DFT results

VFe3Al2 (P-3m1), double counting: fixed, bands: r2scan, kelvin: 600 | r2SCAN+DMFT at 600 K with a fixed double counting | change in resistivity ρ on lowering the assumed scattering rate from Γ to Γ/10 74 %
Mn3Rh13 (Amm2) | r2SCAN+DMFT at 600 K with a fixed double counting | change in resistivity ρ on lowering the assumed scattering rate from Γ to Γ/10 25 % | DMFT power factor in the paramagnetic state at 600 K 0.1 μW/(cm K²) | paramagnetic DMFT electronic thermal conductivity at 600 K 44.5 W m⁻¹ K⁻¹
tetragonal Fe3B (I-4), double counting: fixed, bands: r2scan, kelvin: 600 | r2SCAN+DMFT at 600 K with a fixed double counting | change in resistivity ρ on lowering the assumed scattering rate from Γ to Γ/10 7 % | paramagnetic DMFT electronic thermal conductivity at 600 K 15.9 W m⁻¹ K⁻¹
Co2GaAl (P4/mmm) | r2SCAN+DMFT at 600 K with a fixed double counting | change in resistivity ρ on lowering the assumed scattering rate from Γ to Γ/10 84 %
ScMn2 (Cmcm) | r2SCAN+DMFT at 600 K with a fixed double counting | change in resistivity ρ on lowering the assumed scattering rate from Γ to Γ/10 20 % | DMFT power factor in the paramagnetic state at 600 K 0.1 μW/(cm K²) | paramagnetic DMFT electronic thermal conductivity at 600 K 11.7 W m⁻¹ K⁻¹
Fe2Be (I4/mcm), u: 0.5, j: 0.1, double counting: fixed, bands: r2scan, kelvin: 600 | r2SCAN+DMFT at 600 K with U = 0.5 eV, J = 0.1 eV and a fixed double counting | change in resistivity ρ on lowering the assumed scattering rate from Γ to Γ/10 84 %
MnCoGe (P63mc) | r2SCAN+DMFT at 600 K with a fixed double counting | change in resistivity ρ on lowering the assumed scattering rate from Γ to Γ/10 10 % | DMFT power factor in the paramagnetic state at 600 K 2.4 μW/(cm K²) | paramagnetic DMFT electronic thermal conductivity at 600 K 9.3 W m⁻¹ K⁻¹
VCo4Be3 (R-3m), double counting: fixed, bands: r2scan, kelvin: 600 | r2SCAN+DMFT at 600 K with a fixed double counting | change in resistivity ρ on lowering the assumed scattering rate from Γ to Γ/10 87 %
Fe2Si (P-3m1) | r2SCAN+DMFT at 600 K with a fixed double counting | change in resistivity ρ on lowering the assumed scattering rate from Γ to Γ/10 11 % | DMFT power factor in the paramagnetic state at 600 K 3.0 μW/(cm K²) | paramagnetic DMFT electronic thermal conductivity at 600 K 6.8 W m⁻¹ K⁻¹
Gd2Mn2Si2C (C2/m), double counting: fixed, bands: pbesol, kelvin: 600 | PBEsol+DMFT at 600 K with a fixed double counting | change in resistivity ρ on lowering the assumed scattering rate from Γ to Γ/10 15 % | DMFT power factor in the paramagnetic state at 600 K 0.6 μW/(cm K²) | paramagnetic DMFT electronic thermal conductivity at 600 K 6.4 W m⁻¹ K⁻¹
MnFe4 (Fmmm) | r2SCAN+DMFT at 600 K with a fixed double counting | change in resistivity ρ on lowering the assumed scattering rate from Γ to Γ/10 10 % | DMFT power factor in the paramagnetic state at 600 K 0.0 μW/(cm K²) | paramagnetic DMFT electronic thermal conductivity at 600 K 18.8 W m⁻¹ K⁻¹